Calculated properties

interstitial H near the interface of pseudomorphic In0.5Ga0.5P on GaAs(001), 4.2 Å into the GaAs from interface 1, bonded to 1 As + 1 Ga at charge +1, bonded to 1 Ga at charge -1 | hybrid DFT (HSE06) (remark: one site in one model; this method missed its lab check) | isotropic As-75 hyperfine coupling of the atom with the most spin (charge state 0): 328.3 MHz
interstitial O in the near-interface region of the Al2O3/As-terminated In0.5Ga0.5As(001) system, 0.4 Å into the In0.5Ga0.5As from interface 1, the upper As-terminated (001) face of In0.5Ga0.5As against Al2O3, bonded to 3 Al at charge 0, bonded to 3 Al at charge -2 | hybrid DFT (HSE06) (remark: one site in one model; the defect moves or rebonds away from this site; its depth differs with its charge; this method missed its lab check) | isotropic As-75 hyperfine coupling of the atom with the most spin (charge state -1): 6.5 MHz